Computed values

According to a mean-field microkinetic model on r²SCAN+rVV10//rev-vdW-DF2 (worse than guessing on published processes), thermal ALD of CuAl2 on Al/Cu-terminated θ-CuAl2(101) from Cu(P(CH3)3)(acac), then Al(CH3)2Cl, then H2 (doses: 10 Pa for 2 s then 100 Pa for 10 s then 100 Pa for 10 s, with 5 s purges, acac: acetylacetonate) (remark: this model missed its lab check; growth from the precursor alone may be false; the precursor already loosens a ligand as it lands; the model has no sink for the precursor's carbon, so any that stays limits growth; saturation is unsure, as dense layers rebuild the surface; no growth of CuAl2, with solid Al2O3 favoured; that may be false, as this functional puts deposition too far uphill) has a net areal density of Al atoms added per cycle at 100 °C of 0.00 atoms/nm² and a net areal density of Cu atoms added per cycle at 100 °C of 0.00 atoms/nm².